First-principles data

Within MS0, Co2AgAl [P4/mmm] is found to have a magnetic moment of 0.67 μB per atom.
Within PBEsol+D3(BJ), KGaOS [#25] is found to have a calculated electronic band gap of 0.00 eV.